Computed values

HfZrO4 (P-4m2) was studied in DFT-PBE, where its calculated lowest direct band-gap energy E_dir equals 4.357 eV. La3Si2N3O4 (Immm, No. 71) was studied in HSE03, where its calculated lowest direct band-gap energy E_dir equals 2.375 eV.